First-principles data

ordered NaBeAs0.25P0.75 (No. 107) by AM05 (remark: doubtful: it includes the strain energy of another functional's geometry) -> formation energy -0.40 eV per atom
ordered W2.5Mo0.5Al (No. 115) by optB88-vdW -> formation energy -0.09 eV per atom